DD-r2SCANH with spin-orbit coupling gives Cu<sub>2</sub>ZnSiTeSe<sub>3</sub> in No. 8 a calculated electronic band gap of 1.29 eV. r2SCAN meta-GGA predicts that the (10-12) surface of GdZnSn in P63/mmc has a work function of 4.05 eV. r2SCAN meta-GGA predicts that Sr2Zn3Sn6 in Cmcm has a volume of 26.0 Å^3/atom. HSE06 with spin-orbit coupling gives Hf<sub>3</sub>Bi<sub>2</sub>Sb in No. 63 a calculated electronic band gap of 0.00 eV. r2SCAN meta-GGA gives ζ-Mn<sub>2</sub>N a D<sub>calc</sub> of 6.18 g/cm³, an energy relative to the most stable decomposition products of 38 meV/atom, an atomization energy per atom of 4.20 eV/atom and an electronic density of states at the Fermi level N(E<sub>F</sub>) of 0.35 per eV per atom. As measured, Mn2N (phase not stated) has a density of 6.51 g/cm³ (X-ray). r2SCAN meta-GGA gives the (210) surface of half-Heusler ScPdSb in F-43m a specific surface energy of 1.36 J/m2. diffusion Monte Carlo on cohesion (with LDA's fixed nodes) predicts that Rb<sub>2</sub>SiS<sub>3</sub> in No. 12 has an E<sub>coh</sub> (DMC) of 3.86 eV/atom. r2SCAN meta-GGA predicts that CaLaAlO<sub>4</sub> in No. 107 has a volume of 12.1 Å^3/atom. r2SCAN+rVV10 gives Sr<sub>3</sub>SnCl<sub>8</sub> in No. 139 a rigidity modulus of 15 GPa and a Young's modulus of 39 GPa. G0W0 from r2SCAN (with r2SCAN's spin-orbit coupling added) predicts that Ga<sub>2</sub>GeTe in No. 122 has a calculated min. direct gap (G0W0, incl. SOC) of 1.01 eV and a calculated difference between the direct and fundamental band gaps (G0W0+SOC) of 0.00 eV. HSEsol gives Na<sub>2</sub>AuBi<sub>2</sub> in No. 12 an E<sub>form</sub> of -0.28 eV/atom. r2SCAN+rVV10 gives Rb<sub>2</sub>Te<sub>5</sub>(401) in No. 12 (remark: perhaps lowered by a distortion) a specific surface energy of 0.30 J/m2. r2SCAN+U gives NiV2O6 in P-1 an incompressibility of 108 GPa. r2SCAN+rVV10 predicts that POBr<sub>3</sub>(101) in No. 62 has a specific surface energy of 0.13 J/m2. the RPA on formation and cohesion (on r2SCAN's orbitals) predicts that SrMg<sub>2</sub>P<sub>2</sub> in No. 164 has a RPA cohesive energy of 3.36 eV/atom and a RPA energy of formation ΔE<sub>f</sub> of -1.17 eV/atom. r2SCAN meta-GGA gives Sc<sub>2</sub>S<sub>3</sub> in No. 167 a rigidity modulus of 39 GPa and a Young's modulus of 102 GPa.